Calculated properties

Formula; Case; Method; Remark; Result
amorphous hydrogenated silicon carbonitride (a-SiCN:H) containing 39 at.% hydrogen (Si36N22C28H54 model); one H2O molecule; r2SCAN on r2SCAN+rVV10 geometries; "not checked against measurements; the glass is a bond-switching model; for the intact gas, which may also react with the glass"; solution energy at the lowest site (from the free gas, negative if bound, median over 5 cells) -0.41 eV
a-SiO2; one NH3 molecule; r2SCAN+rVV10; "not checked against measurements; a learned potential made the glass"; "solution energy at the lowest site (from the free gas, negative if bound, median over 5 cells) -0.74 eV; solution energy at the lowest site with zero-point energy (from the free gas, negative if bound, median over 5 cells) -0.58 eV"